Relaxed structures from a DFT study of interstitial O near the interface of HfO2/SiO2 on Si(001)

They can include metastable forms and reference structures, such as a clean host or a free molecule. Learned potentials proposed many of the starting structures, and made any amorphous part.

A periodic cell (H4Hf33O131Si122), relaxed in r2SCAN:
290
Lattice="10.8885 0 0 0 10.8885 0 1.0762 -0.3654 37.9438" pbc="T T T"
O 2.841 2.746 0.136
O 8.3 8.128 0.184
Si 4.029 3.863 0.274
Si 9.454 9.274 0.251
Si 1.585 1.743 0.413
Si 1.994 7.05 0.369
Si 4.084 9.397 0.396
Si 7.192 6.977 0.481
Si 7.506 1.806 0.559
Si 9.171 3.59 0.588
Si 0.229 8.152 1.529
Si 2.815 0.061 1.6
Si 5.665 2.789 1.638
Si 8.478 0.029 1.702
Si 3.024 5.473 1.71
Si 5.617 8.206 1.718
Si 0.088 2.779 1.84
Si 8.297 5.395 1.784
Si 4.255 1.392 2.96
Si 9.767 6.808 2.984
Si 1.512 9.544 2.982
Si 7.015 9.587 3.024
Si 6.91 4.118 3.143
Si 1.544 4.175 3.053
Si 4.328 6.822 3.113
Si 9.768 1.311 3.181
Si 8.381 8.183 4.349
Si 5.61 0.041 4.364
Si 8.329 2.721 4.425
Si 2.908 2.754 4.356
Si 0.196 5.505 4.424
Si 2.893 8.205 4.369
Si 0.238 -0.036 4.477
Si 5.627 5.484 4.517
Si 4.261 9.563 5.745
Si 1.583 1.393 5.77
Si 6.955 1.381 5.763
Si 4.224 4.102 5.781
Si 9.71 4.111 5.757
Si 1.544 6.866 5.764
Si 7.034 6.857 5.787
Si 9.708 9.518 5.775
Si 2.925 0.04 7.139
Si 8.333 0.016 7.095
Si 11.076 2.748 7.114
Si 5.606 2.75 7.115
Si 2.881 5.492 7.116
Si 8.366 5.471 7.143
Si 5.635 8.211 7.119
Si 11.064 8.179 7.142
Si 4.283 1.404 8.504
Si 9.684 1.385 8.456
Si 1.529 4.139 8.476
Si 6.963 4.108 8.472
Si 4.261 6.834 8.472
Si 9.712 6.832 8.518
Si 1.536 9.555 8.474
Si 6.995 9.571 8.488
Si 11.021 0.002 9.808
Si 8.308 2.733 9.825
Si 2.921 2.808 9.818
Si 5.613 5.47 9.839
Si 2.913 8.21 9.831
Si 5.659 0.052 9.851
Si 11.06 5.468 9.868
Si 8.333 8.2 9.86
Si 1.522 1.406 11.052
Si 9.631 4.114 11.173
Si 6.948 6.842 11.204
Si 1.544 6.857 11.193
Si 4.31 9.566 11.176
Si 9.666 9.564 11.248
Si 6.99 1.391 11.267
Si 4.282 4.133 11.252
Si 2.925 0.115 12.386
Si 11.005 2.679 12.398
Si 5.643 2.762 12.643
Si 8.288 5.487 12.565
Si 2.925 5.552 12.571
Si 5.634 8.211 12.607
Si 11.066 8.203 12.563
Si 8.287 -0.01 12.676
Si 1.465 4.089 13.647
Si 1.623 9.638 13.732
Si 4.238 1.35 13.911
Si 9.74 1.352 13.909
Si 9.677 6.851 13.915
Si 6.963 4.154 14.035
Si 4.208 6.949 14.024
Si 6.945 9.519 14.13
Si 2.572 2.585 14.995
Si 10.89 5.218 15.042
Si 0.525 0.229 15.147
Si 8.689 2.995 15.175
Si 3.231 8.796 15.201
Si 5.039 10.434 15.226
Si 5.79 5.809 15.314
Si 8.179 7.892 15.435
O 1.525 1.456 15.546
O 9.811 4.109 15.658
O 7.007 6.805 15.765
H 0.806 5.851 16.11
O 2.973 3.466 16.307
O 8.151 2.209 16.508
H 5.322 -0.028 16.628
O 11.194 10.317 16.569
O 5.022 5.494 16.723
O 2.437 8.65 16.664
O 8.852 8.19 16.914
Si 1.256 9.389 17.522
Si 2.484 3.467 17.848
O 6.448 3.653 17.794
O 9.928 5.982 17.917
Si 7.801 2.781 17.982
O 0.998 4.131 18.012
Si 5.244 4.687 18.098
Si 9.715 7.572 18.151
O 11.162 8.3 18.208
O 2.362 1.939 18.312
O 9.173 3.524 18.481
O 3.771 4.165 18.592
Si 10.424 4.589 18.6
O 1.987 10.264 18.678
O 7.296 1.613 18.959
O 5.86 5.594 19.296
Si 2.16 0.805 19.42
O 8.925 7.767 19.585
O 6.688 10.101 19.942
O 9.166 0.388 20.152
Si 7.538 0.592 20.175
O 10.668 4.847 20.167
O 0.801 1.134 20.259
O 3.38 0.896 20.474
Si 6.369 5.218 20.791
O 7.814 4.565 21.041
Si 10.314 1.036 21.073
Si 9.179 7.984 21.177
Hf 6.018 8.827 21.278
O 5.289 4.171 21.435
O 6.36 6.686 21.515
O 10.43 8.866 21.473
O 7.188 1.192 21.63
O 3.32 5.864 21.666
O 10.026 2.474 21.824
Hf 9.709 4.484 21.794
O 2.831 3.255 22.041
O 4.173 8.317 22.043
O 7.87 8.601 22.021
O 9.295 6.591 22.053
O 2.162 10.239 22.123
Si 3.9 4.447 22.171
O 1.567 7.698 22.328
O 10.465 0.186 22.445
Hf 3.123 1.218 22.408
Si 3.049 7.234 22.474
O 5.482 10.258 22.571
O 11.28 4.823 23.117
Hf 11.469 9.278 23.105
Hf 7.588 6.619 23.34
Hf 6.595 0.856 23.493
O 1.5 1.828 23.469
O 4.803 1.844 23.528
O 2.669 10.152 23.523
O 3.83 4.588 23.827
O 6.465 4.988 23.819
O 8.86 4.888 23.947
Hf 10.402 1.538 24.003
O 8.409 2.027 24.004
Hf 1.824 3.811 24.129
O 3.407 7.193 24.127
O 5.936 7.58 24.129
Hf 4.604 9.187 24.218
Hf 10.46 6.055 24.714
O 11.463 7.863 24.716
O 8.747 7.458 24.777
O 6.434 10.111 24.826
O 10.767 10.625 24.797
Hf 7.505 3.618 25.032
Hf 5.049 5.878 25.024
O 3.957 0.141 25.259
O 11.053 3.058 25.261
O 1.402 5.47 25.421
O 6.57 1.657 25.494
Hf 4.534 2.127 25.692
O 2.711 2.94 25.811
O 5.579 3.959 25.939
Hf 2.183 7.295 26.032
O 3.781 8.679 26.11
O 6.741 6.223 26.339
O 3.758 5.943 26.531
O 8.689 9.751 26.539
O 9.811 5.981 26.591
Hf 6.925 -0.253 26.726
Hf 8.35 7.56 26.782
Hf 10.614 10.394 26.825
O 1.56 0.739 26.905
O 8.017 3.728 26.923
O 1.359 9.095 26.932
O 9.993 1.432 27.035
Hf 3.109 10.402 27.011
Hf 1 2.676 27.154
O 4.7 0.993 27.437
O 6.536 8.837 27.542
Hf 6.558 4.909 27.935
O 10.026 7.916 28.024
O 1.953 6.85 28.089
O 7.317 1.126 28.163
O 10.445 3.895 28.191
O 2.318 3.729 28.301
Hf 8.934 2.475 28.388
O 4.949 3.719 28.537
Hf 3.427 5.439 28.518
O 8.076 6.157 28.563
Hf 10.011 5.832 28.748
O 5.255 6.411 28.852
O 10.669 10.307 28.899
Hf 0.876 8.476 29.017
O 2.834 9.655 28.963
Hf 5.632 1.877 29.193
O 0.943 1.848 29.37
O 7.349 3.441 29.41
Hf 5.803 8.343 29.389
O 5.462 10.487 29.668
O 3.772 1.498 29.94
O 11.093 6.903 30.135
Hf 2.38 2.943 30.21
O 9.3 1.845 30.283
O 2.881 5.085 30.388
O 7.416 8.191 30.368
Hf 10.928 0.462 30.614
Hf 3.684 10.365 30.58
O 9.574 4.631 30.733
O 4.49 8.477 30.936
O 0.91 9.33 30.922
O 5.884 2.486 31.248
Hf 7.955 3.215 31.406
O 1.966 0.824 31.621
O 1.077 3.643 31.681
Si 7.732 8.377 31.943
Si 10.602 4.471 31.96
O 3.528 3.364 32.075
O 7.097 4.906 32.072
O 9.187 7.806 32.214
Hf 11.177 7.834 32.16
O 9.902 0.078 32.304
O 2.422 7.188 32.26
O 7.486 9.924 32.322
Si 4.855 2.577 32.512
Hf 2.533 5.157 32.473
O 7.823 1.681 32.642
O 11.259 5.78 32.631
O 3.232 9.812 32.73
O 6.524 7.561 32.759
Si 8.424 0.222 32.937
O 4.276 1.09 32.878
O 4.743 5.915 32.95
Si 2.759 0.45 33.014
Hf 4.08 7.923 32.973
O 9.76 3.574 33.062
Si 6.394 5.909 33.09
O 5.454 3.293 33.85
O 11.207 8.705 33.939
O 1.932 0.758 34.328
O 2.443 5.182 34.435
O 7.195 5.806 34.508
O 8.261 0.044 34.56
Si 9.98 3.422 34.724
O 3.427 7.595 34.83
O 11.507 2.868 35.062
O 9.262 7.45 35.242
O 3.487 2.525 35.325
O 8.784 2.496 35.254
O 9.643 4.897 35.28
Si 1.954 1.947 35.442
Si 5.114 2.784 35.376
Si 2.444 6.438 35.45
Si 10.757 8.126 35.367
O 6.194 1.554 35.53
Si 8.49 6.043 35.471
Si 7.808 1.228 35.561
O 11.826 6.971 35.74
O 5.435 3.8 36.613
O 10.801 9.219 36.599
O 1.851 1.268 36.909
O 2.864 5.872 36.917
O 7.863 5.984 36.969
O 8.152 0.775 37.063
H 5.803 9.603 37.126
H 10.736 3.646 37.204
O 4.074 7.897 37.87

A periodic cell (H4Hf33O131Si122), relaxed in r2SCAN:
290
Lattice="10.8885 0 0 0 10.8885 0 1.0762 -0.3654 37.9438" pbc="T T T"
O 2.862 2.737 0.128
O 8.325 8.12 0.179
Si 9.47 9.275 0.244
Si 4.043 3.861 0.271
Si 1.6 1.74 0.405
Si 2.013 7.055 0.359
Si 4.112 9.394 0.402
Si 7.209 6.978 0.48
Si 7.521 1.805 0.553
Si 9.192 3.587 0.589
Si 0.252 8.155 1.526
Si 2.836 0.059 1.6
Si 5.684 2.788 1.639
Si 8.495 0.027 1.699
Si 3.039 5.471 1.705
Si 5.642 8.203 1.728
Si 0.111 2.774 1.841
Si 8.318 5.393 1.782
Si 4.281 1.386 2.963
Si 9.794 6.803 2.983
Si 1.538 9.538 2.985
Si 7.044 9.582 3.033
Si 6.936 4.112 3.146
Si 1.571 4.167 3.058
Si 4.352 6.812 3.115
Si 9.793 1.303 3.181
Si 5.639 0.036 4.372
Si 2.939 2.747 4.365
Si 8.358 2.715 4.429
Si 0.224 5.5 4.429
Si 2.922 8.198 4.374
Si 8.414 8.176 4.357
Si 0.267 -0.043 4.481
Si 5.655 5.476 4.522
Si 1.616 1.381 5.779
Si 6.99 1.372 5.773
Si 4.261 4.091 5.792
Si 9.743 4.101 5.765
Si 7.067 6.846 5.795
Si 1.578 6.855 5.773
Si 9.744 9.508 5.786
Si 4.295 9.552 5.753
Si 8.371 0.007 7.107
Si 0.223 2.738 7.124
Si 5.646 2.74 7.131
Si 2.919 5.481 7.127
Si 5.671 8.2 7.13
Si 2.961 0.027 7.152
Si 8.402 5.459 7.155
Si 0.215 8.169 7.156
Si 4.323 1.389 8.518
Si 9.726 1.371 8.471
Si 1.571 4.125 8.486
Si 7.008 4.093 8.493
Si 4.303 6.819 8.488
Si 9.753 6.817 8.532
Si 1.579 9.539 8.495
Si 7.037 9.556 8.499
Si 11.066 -0.01 9.828
Si 2.964 2.794 9.834
Si 5.703 0.035 9.865
Si 8.357 2.718 9.85
Si 5.658 5.456 9.86
Si 11.107 5.453 9.882
Si 2.959 8.19 9.855
Si 8.377 8.187 9.875
Si 1.571 1.392 11.074
Si 9.693 4.095 11.198
Si 1.593 6.83 11.218
Si 6.999 6.826 11.224
Si 4.363 9.547 11.198
Si 7.035 1.369 11.287
Si 4.325 4.115 11.272
Si 9.715 9.547 11.267
Si 2.976 0.097 12.404
Si 11.071 2.668 12.438
Si 2.973 5.524 12.608
Si 8.348 5.473 12.581
Si 5.69 8.193 12.634
Si 11.118 8.183 12.582
Si 8.338 -0.029 12.699
Si 5.686 2.739 12.66
Si 1.539 4.052 13.72
Si 1.677 9.619 13.749
Si 4.288 1.323 13.936
Si 9.793 1.336 13.932
Si 9.742 6.827 13.943
Si 7.02 4.131 14.035
Si 4.261 6.93 14.05
Si 7.011 9.492 14.163
Si 2.632 2.526 15.077
Si 10.947 5.193 15.083
Si 0.565 0.194 15.169
Si 8.735 2.979 15.196
Si 3.287 8.785 15.226
Si 5.103 10.412 15.246
Si 5.854 5.777 15.318
Si 8.248 7.856 15.475
O 1.575 1.399 15.619
O 9.851 4.095 15.688
O 7.065 6.774 15.775
H 0.847 5.819 16.167
O 3.063 3.335 16.419
O 8.181 2.204 16.525
H 5.375 -0.044 16.648
O 11.204 10.255 16.567
O 5.108 5.426 16.725
O 2.499 8.664 16.692
O 8.909 8.11 16.967
Si 1.293 9.373 17.54
O 6.484 3.582 17.897
Si 7.863 2.742 18.018
Si 2.594 3.393 17.968
O 10.032 5.93 18.001
O 1.071 3.991 18.083
Si 5.311 4.671 18.13
Si 9.796 7.522 18.205
O 11.233 8.258 18.222
O 9.232 3.488 18.511
O 2.685 1.914 18.591
O 3.829 4.225 18.645
Si 10.508 4.513 18.654
O 1.971 10.28 18.694
O 7.447 1.534 18.982
O 5.933 5.599 19.305
Si 2.075 0.769 19.54
O 9.028 7.772 19.645
O 0.577 1.294 19.913
O 6.674 10.089 19.963
Si 7.541 0.558 20.25
O 10.732 4.761 20.227
O 9.138 0.255 20.416
Si 6.383 5.199 20.812
O 2.937 0.581 20.889
Si 10.377 1.05 21.053
O 7.827 4.534 21.063
O 1.873 7.85 21.118
Si 9.211 8.001 21.243
Hf 6.03 8.821 21.305
O 5.295 4.153 21.447
O 6.4 6.675 21.515
O 10.392 8.939 21.645
O 7.102 1.204 21.655
O 3.279 5.742 21.671
Hf 9.705 4.476 21.82
O 10.005 2.43 21.895
O 4.226 8.236 21.983
O 9.308 6.582 22.081
O 7.872 8.599 22.062
O 2.859 3.131 22.179
Si 3.899 4.355 22.206
Si 2.982 7.216 22.253
O 10.996 0.302 22.354
O 1.31 7.42 22.48
O 5.391 10.294 22.566
Hf 3.137 1.029 22.803
O 11.261 4.772 23.159
Hf 11.504 9.32 23.226
Hf 7.574 6.637 23.346
O 2.531 9.904 23.261
Hf 6.569 0.853 23.537
O 4.897 1.963 23.578
O 1.567 1.814 23.73
O 6.451 5.011 23.813
O 3.835 4.583 23.865
Hf 10.407 1.578 23.963
O 8.394 2.005 24.011
O 8.839 4.879 23.961
O 3.331 7.218 24.011
O 5.897 7.615 24.079
Hf 4.433 9.155 24.085
Hf 1.841 3.829 24.176
Hf 10.42 6.03 24.742
O 11.428 7.85 24.718
O 10.609 10.611 24.733
O 8.732 7.462 24.789
O 6.204 10.154 24.885
O 3.672 0.344 25.016
Hf 7.482 3.621 25.018
Hf 5.018 5.929 24.972
O 10.988 3.079 25.273
O 6.57 1.676 25.545
O 1.379 5.488 25.451
Hf 4.53 2.203 25.705
O 2.702 3.004 25.904
O 5.57 4.012 25.931
Hf 2.158 7.326 25.995
O 3.708 8.778 26.007
O 6.701 6.259 26.318
O 3.755 6.028 26.505
O 8.587 9.776 26.518
O 9.777 5.985 26.61
Hf 6.796 -0.244 26.749
O 1.435 0.772 26.841
Hf 8.286 7.589 26.78
Hf 10.503 10.416 26.812
O 7.983 3.757 26.91
O 1.276 9.129 26.866
Hf 3.008 10.476 26.878
O 9.908 1.449 27.032
Hf 0.93 2.711 27.165
O 4.677 0.883 27.328
O 6.485 8.811 27.548
Hf 6.5 4.92 27.893
O 9.971 7.953 28.003
O 1.942 6.91 28.062
O 7.251 1.134 28.186
O 10.377 3.911 28.205
O 2.229 3.798 28.318
Hf 8.862 2.494 28.375
O 4.895 3.671 28.457
Hf 3.371 5.477 28.488
O 8.015 6.177 28.55
Hf 9.946 5.854 28.746
O 5.216 6.393 28.845
O 2.767 9.724 28.85
O 10.608 10.335 28.878
Hf 0.836 8.511 28.968
Hf 5.588 1.881 29.202
O 0.921 1.867 29.343
O 7.29 3.47 29.404
Hf 5.756 8.334 29.383
O 5.396 10.488 29.649
O 3.718 1.509 29.89
O 11.062 6.941 30.103
Hf 2.351 2.976 30.197
O 9.273 1.881 30.27
O 2.897 5.119 30.377
O 7.373 8.216 30.361
Hf 3.589 10.364 30.509
Hf 10.894 0.495 30.586
O 9.531 4.668 30.737
O 4.393 8.476 30.881
O 0.928 9.365 30.876
O 5.846 2.498 31.234
Hf 7.923 3.247 31.392
O 1.936 0.864 31.602
O 1.05 3.691 31.65
Si 7.706 8.409 31.93
Si 10.572 4.508 31.954
O 3.5 3.386 32.063
O 7.065 4.929 32.07
Hf 11.161 7.872 32.13
O 9.168 7.848 32.188
O 9.877 0.094 32.276
O 2.39 7.216 32.252
O 7.458 9.956 32.309
Si 4.826 2.6 32.509
Hf 2.511 5.189 32.456
O 7.806 1.71 32.626
O 11.231 5.82 32.615
O 6.497 7.593 32.747
O 3.201 9.841 32.692
Si 8.403 0.25 32.92
O 4.252 1.12 32.884
O 4.718 5.948 32.939
Si 2.739 0.478 32.989
Hf 4.05 7.958 32.951
O 9.754 3.597 33.06
Si 6.369 5.941 33.086
O 5.437 3.317 33.841
O 11.19 8.723 33.92
O 1.918 0.78 34.311
O 2.431 5.205 34.417
O 8.257 0.069 34.543
O 7.18 5.84 34.5
Si 9.976 3.444 34.721
O 3.408 7.624 34.808
O 11.501 2.887 35.062
O 8.78 2.516 35.25
O 9.251 7.471 35.231
O 3.48 2.543 35.322
O 9.632 4.918 35.274
Si 1.949 1.96 35.436
Si 5.108 2.8 35.369
Si 2.436 6.46 35.435
Si 10.748 8.143 35.352
O 6.192 1.572 35.517
Si 8.479 6.065 35.464
Si 7.806 1.246 35.554
O 11.816 6.986 35.723
O 5.437 3.811 36.609
O 10.803 9.23 36.59
O 1.859 1.274 36.902
O 2.866 5.895 36.899
O 7.86 6 36.966
O 8.155 0.787 37.054
H 5.837 9.602 37.136
H 10.755 3.645 37.204
O 4.107 7.893 37.868

A periodic cell (H4Hf33O131Si122, charge -1, net moment 1 μB), relaxed in r2SCAN:
290
Lattice="10.8885 0 0 0 10.8885 0 1.0762 -0.3654 37.9438" pbc="T T T"
O 2.864 2.743 0.203
O 8.329 8.126 0.243
Si 9.479 9.273 0.224
Si 4.048 3.864 0.262
Si 2.022 7.049 0.336
Si 1.601 1.736 0.41
Si 4.126 9.4 0.395
Si 7.529 1.8 0.534
Si 7.213 6.971 0.473
Si 9.206 3.587 0.581
Si 0.263 8.153 1.523
Si 2.849 0.059 1.607
Si 5.698 2.79 1.64
Si 8.508 0.03 1.699
Si 3.046 5.475 1.71
Si 5.651 8.204 1.732
Si 8.329 5.386 1.785
Si 0.112 2.773 1.854
Si 4.294 1.387 2.958
Si 9.805 6.802 2.974
Si 1.547 9.536 2.98
Si 7.056 9.583 3.024
Si 6.946 4.11 3.145
Si 1.58 4.168 3.052
Si 4.357 6.816 3.112
Si 9.796 1.303 3.185
Si 5.651 0.036 4.373
Si 2.948 2.747 4.366
Si 8.365 2.715 4.438
Si 0.231 5.498 4.429
Si 2.928 8.199 4.38
Si 8.424 8.174 4.355
Si 5.661 5.476 4.521
Si 0.275 10.842 4.481
Si 4.304 9.553 5.749
Si 1.623 1.38 5.773
Si 6.998 1.37 5.774
Si 4.269 4.091 5.788
Si 9.752 4.101 5.763
Si 7.075 6.845 5.787
Si 1.585 6.852 5.771
Si 9.753 9.505 5.781
Si 8.38 0.002 7.109
Si 0.232 2.736 7.126
Si 5.653 2.74 7.133
Si 2.928 5.479 7.13
Si 5.68 8.199 7.13
Si 2.969 0.027 7.152
Si 8.409 5.458 7.155
Si 0.221 8.167 7.157
Si 4.33 1.389 8.514
Si 9.733 1.369 8.468
Si 1.579 4.122 8.485
Si 7.015 4.092 8.489
Si 4.314 6.817 8.483
Si 9.759 6.816 8.527
Si 1.587 9.538 8.487
Si 7.044 9.552 8.497
Si 11.073 -0.014 9.828
Si 2.972 2.792 9.837
Si 5.709 0.034 9.865
Si 8.361 2.714 9.851
Si 5.666 5.454 9.864
Si 11.112 5.45 9.881
Si 2.968 8.191 9.852
Si 8.382 8.18 9.879
Si 1.581 1.385 11.069
Si 9.696 4.093 11.19
Si 1.603 6.83 11.206
Si 7.006 6.821 11.227
Si 4.371 9.545 11.191
Si 7.038 1.368 11.284
Si 4.335 4.11 11.273
Si 9.72 9.542 11.261
Si 2.986 0.097 12.414
Si 11.075 2.662 12.433
Si 2.981 5.526 12.603
Si 8.353 5.459 12.593
Si 5.693 8.194 12.636
Si 11.128 8.179 12.577
Si 8.339 -0.035 12.694
Si 5.692 2.735 12.672
Si 1.541 4.055 13.697
Si 1.689 9.609 13.739
Si 9.801 1.323 13.913
Si 9.755 6.822 13.928
Si 4.293 1.32 13.95
Si 7.025 4.119 14.049
Si 4.263 6.934 14.042
Si 7.01 9.493 14.158
Si 2.626 2.542 15.082
Si 10.963 5.193 15.086
Si 0.568 0.18 15.171
Si 8.747 2.949 15.213
Si 3.283 8.777 15.246
Si 5.853 5.779 15.332
Si 5.108 10.41 15.269
Si 8.268 7.861 15.463
O 1.569 1.401 15.573
O 9.868 4.079 15.631
O 7.086 6.772 15.711
H 0.883 5.814 16.152
O 3.021 3.386 16.392
O 8.225 2.146 16.518
O 11.205 10.234 16.541
H 5.405 -0.044 16.661
O 5.09 5.482 16.718
O 2.463 8.635 16.666
O 8.942 8.128 16.916
Si 1.29 9.37 17.562
O 6.477 3.581 17.676
O 10.059 5.947 17.925
Si 7.85 2.763 17.998
Si 2.587 3.422 17.973
O 1.07 4.031 18.079
Si 5.343 4.667 18.108
Si 9.78 7.522 18.206
O 11.215 8.274 18.233
O 9.217 3.542 18.418
O 2.675 1.922 18.52
O 3.855 4.225 18.602
O 1.993 10.31 18.641
Si 10.493 4.545 18.662
O 7.4 1.638 19.014
O 6.056 5.507 19.261
Si 2.076 0.798 19.518
O 8.939 7.739 19.569
O 11.449 1.292 19.826
O 6.614 10.194 19.926
O 4.24 8.062 19.999
O 10.669 4.796 20.217
O 9.124 0.3 20.343
Si 7.515 0.597 20.26
O 2.938 0.626 20.848
Si 6.374 5.162 20.828
Si 10.391 1.031 21.01
O 7.796 4.447 21.07
Hf 5.767 8.824 21.123
Si 3.307 7.51 21.233
Si 9.061 7.992 21.194
O 3.244 5.879 21.286
O 5.211 4.172 21.388
O 6.341 6.624 21.52
O 1.842 8.084 21.505
O 10.286 8.885 21.549
O 7.12 1.25 21.666
O 10.047 2.422 21.843
Hf 9.657 4.473 21.858
O 7.712 8.579 21.927
Si 3.78 4.545 22.034
O 9.217 6.568 22.013
O 2.768 3.292 22.09
O 11.047 0.237 22.259
O 4.293 8.136 22.382
O 5.222 10.403 22.546
Hf 3.204 1 22.794
Hf 0.842 9.127 22.879
O 11.273 4.886 23.104
Hf 7.507 6.692 23.337
O 2.596 10.008 23.323
Hf 6.516 0.858 23.512
O 4.872 2.039 23.598
O 1.611 1.846 23.654
O 3.749 4.827 23.68
O 6.446 5.036 23.825
Hf 10.449 1.544 23.89
O 8.852 4.878 23.933
O 8.411 2.021 23.992
Hf 1.859 3.876 24.068
O 5.967 7.629 24.232
Hf 4.436 9.139 24.198
O 11.541 7.794 24.419
O 3.427 7.298 24.454
O 10.627 -0.224 24.713
Hf 10.431 6.062 24.7
O 8.765 7.468 24.77
O 6.27 10.152 24.846
Hf 7.485 3.622 24.992
Hf 4.969 5.962 24.977
O 3.714 0.381 25.1
O 10.993 3.099 25.179
O 6.564 1.671 25.533
O 1.347 5.499 25.49
Hf 4.524 2.233 25.72
O 2.707 3.085 25.821
O 5.564 4.02 25.916
Hf 2.202 7.326 25.994
O 3.804 8.879 26.247
O 6.708 6.267 26.362
O 8.63 9.783 26.501
O 3.765 5.952 26.596
O 9.775 6.01 26.599
Hf 6.856 -0.244 26.703
Hf 8.292 7.586 26.745
Hf 10.546 10.484 26.717
O 1.245 9.136 26.831
O 1.434 0.853 26.856
O 7.962 3.748 26.91
Hf 3.029 10.544 26.94
O 9.916 1.51 27.007
Hf 0.914 2.791 27.054
O 4.657 0.973 27.394
O 6.547 8.825 27.561
Hf 6.479 4.929 27.878
O 9.94 7.922 28.044
O 1.965 6.95 28.146
O 7.252 1.125 28.176
O 10.373 3.92 28.199
O 2.218 3.792 28.322
Hf 8.858 2.499 28.354
O 4.883 3.677 28.481
Hf 3.351 5.497 28.518
O 8.006 6.134 28.585
Hf 9.931 5.861 28.722
O 10.583 10.351 28.85
O 5.206 6.403 28.895
Hf 11.681 8.525 28.946
O 2.673 9.788 28.906
Hf 5.577 1.888 29.168
O 0.886 1.872 29.414
O 7.265 3.444 29.412
Hf 5.763 8.339 29.354
O 5.365 10.46 29.633
O 3.723 1.507 29.944
O 11.026 6.933 30.135
Hf 2.337 2.956 30.189
O 9.22 1.852 30.279
O 2.873 5.086 30.427
O 7.361 8.221 30.38
Hf 3.577 10.36 30.518
Hf 10.859 0.478 30.558
O 9.51 4.614 30.78
O 4.387 8.463 30.895
O 11.75 9.35 30.887
O 5.836 2.474 31.259
Hf 7.899 3.212 31.366
O 1.937 0.818 31.637
O 1.044 3.659 31.689
Si 7.685 8.409 31.942
Si 10.56 4.468 31.978
O 3.478 3.355 32.115
O 7.072 4.906 32.101
Hf 11.129 7.836 32.086
O 9.138 7.843 32.244
O 9.867 0.093 32.301
O 2.365 7.189 32.268
O 7.433 9.953 32.343
Hf 2.478 5.155 32.448
Si 4.813 2.575 32.516
O 11.206 5.787 32.644
O 7.794 1.716 32.688
O 3.21 9.815 32.743
O 6.482 7.581 32.766
Si 8.397 0.247 32.925
Hf 4.041 7.931 32.908
Si 2.738 0.45 33.008
O 4.249 1.107 32.958
O 4.717 5.922 32.967
O 9.774 3.562 33.118
Si 6.363 5.928 33.086
O 5.433 3.298 33.859
O 11.205 8.686 33.922
O 1.923 0.762 34.347
O 2.413 5.175 34.445
O 7.179 5.834 34.519
O 8.261 0.052 34.567
Si 9.982 3.426 34.748
O 3.419 7.612 34.827
O 11.502 2.871 35.137
O 8.799 2.503 35.333
O 9.632 4.895 35.332
O 9.264 7.453 35.285
Si 10.769 8.118 35.337
Si 1.953 1.945 35.447
O 3.485 2.528 35.398
Si 5.108 2.785 35.365
Si 2.446 6.45 35.416
Si 8.481 6.048 35.459
Si 7.809 1.232 35.554
O 6.197 1.569 35.572
O 11.837 6.987 35.791
O 5.436 3.804 36.622
O 10.799 9.224 36.591
O 1.861 1.256 36.933
O 2.887 5.879 36.904
O 7.856 5.997 36.981
O 8.142 0.753 37.073
H 5.852 9.608 37.135
H 10.807 3.675 37.226
O 4.116 7.898 37.896
